DFT results

formula, symmetry, case, functional, remark, result
orthorhombic barium trisulfide(1 0 0) slab, No. 41, 10.3 Å thick film, DFT-HSE06, -, surface energy γ 0.3 J m-2
tetragonal As2 Ga2 In3 Sb3(1 0 0) slab, No. 119, 4.4 Å thick film, HISS, -, ionization potential (IP) 5.2 eV
LiBaAlF6, P312, "(11-20) surface, 5.1 Å film", DFT-HSE06, -, ionization potential (IP) 9.5 eV
KCaAs, P4/nmm, "neutral K vacancy, 24-atom cell", AM05, -, total spin moment ms of the cell 0.992 μB; maximum spin magnetic moment on a single atom 0.381 μB
CoIn2, Fddd, "(100) surface, 5.2 Å film", PBEsol+DMFT, -, maximum dynamically screened moment of a d shell in the paramagnetic state 1.208 μB; largest unscreened (instantaneous) d-shell local moment 1.659 μB; effective mass enhancement 2.802
trigonal Al1 Ga7 Se4 Te4, No. 156, "germanium-for-gallium substitution (site 5 of 7), site fraction 1/21", rVV10, doubtful, total spin moment ms of the cell 0.305 μB; maximum spin magnetic moment on a single atom 0.037 μB
tetragonal Ca1 In7 Ir2, No. 139, -, DFT-HSE06, -, theoretical VBM–CBM gap 0.0 eV
rhombohedral Mg1 N2 Ti1, No. 166, -, DFT (LDA), doubtful: it includes the strain energy of another functional's geometry, E_f -1.7 eV atom⁻¹
tetragonal Al1 Ba1 Ga3(1 0 0) slab, No. 107, 6.8 Å thick film, rev-vdW-DF2, -, electronic density of states near the Fermi level (within about 0.2 eV) 0.574 states/eV per atom
orthorhombic Mg1 O4 Si1 Zn1, No. 26, "copper-for-magnesium substitution, site fraction 1/4", DD-r2SCANH, doubtful, theoretical largest eigenvalue gap in the neighborhood of the Fermi level 5.807 eV
Sn3O4, P21/c, "Ir substituting for Sn (6-fold site), 1 in 12", DFT-HSE06, -, theoretical E_gap (HOMO-LUMO) 1.459 eV; total spin moment ms of the cell 1 μB; maximum spin magnetic moment on a single atom 0.595 μB
monoclinic S5 Se3 Ta1 W3, No. 8, "neutral selenium-on-tungsten antisite (site 2 of 3), supercell size: 24 atoms, reference: pure elements", rVV10, -, formation energy E_f 4.2 eV
yavapaiite-type BaHfP₂O₈, -, -, DFT-r2SCAN, -, lattice constant a 8.549 Å; b-axis length 5.313 Å; cell length c 7.890 Å
orthorhombic Ag1 Ca1 Ge2, No. 62, "hafnium-for-calcium substitution, site fraction 1/8", rev-vdW-DF2, -, electronic density of states near the Fermi level (within about 0.4 eV) 0.263 states/eV per atom
orthorhombic Pd1 Rh5 Y6(0 1 0) slab, No. 65, 7.2 Å thick film, HISS, -, work function φ 3.5 eV
monoclinic La4 Pt1 Rh1 Te2, No. 10, "neutral rhodium-on-tellurium antisite (site 1 of 2), 32-atom supercell", DFT-HSE06, -, electronic density of states near the Fermi level (within about 0.4 eV) 0.504 states/eV per atom
trigonal Ba1 Ca4 Sr2, No. 156, "neutral strontium-on-barium antisite, 28-atom supercell", PBEsol+D3(BJ), -, electronic density of states near the Fermi level (within about 0.4 eV) 1.444 states/eV per atom
orthorhombic As1 Ba1 Pt2, No. 70, -, r2SCAN+D3(BJ), -, electronic density of states near the Fermi level (within about 0.4 eV) 0.343 states/eV per atom
Rb2AgRhCl6, P-3m1, "(11-20) surface, 10.4 Å film", DFT-PBEsol, doubtful: this method may have relaxed the cell to another structure than the given one, EA 4.2 eV
trigonal F6 Hg1 K1 Li1, No. 149, "neutral potassium self-interstitial, 27-atom supercell", DFT-r2SCAN, -, largest atomic shift in the host crystal 0.367 Å
hexagonal Ir3 Ni1, No. 187, "neutral nickel-on-iridium antisite (next to 12 Ir), 36-atom supercell", DFT-PBEsol, -, electronic density of states near the Fermi level (within about 0.4 eV) 1.395 states/eV per atom
tetragonal In1 Nb5, No. 123, -, HSE12, -, electronic density of states near the Fermi level (within about 0.4 eV) 0.614 states/eV per atom
triclinic Br6 Ga1 Rb1, No. 1, "tellurium-for-bromine substitution (site 3 of 6), site fraction 1/18", DFT (LDA), doubtful: it includes the strain energy of another functional's geometry, energy of substitution 2.7 eV
CaGaI3, C2/m, "(110) surface, 12.9 Å film", DFT-r2SCAN, -, mean nearest-neighbor separation 3.066 Å; distance between the top and bottom atomic planes of the slab 12.32 Å; separation of the closest pair of atoms 2.897 Å